Simulation summary

According to GFN1-xTB (tight binding), Ge3Si (P3m1) (-0.5% uniaxial strain along [0001]) has a volume of 23.7 Å³/atom.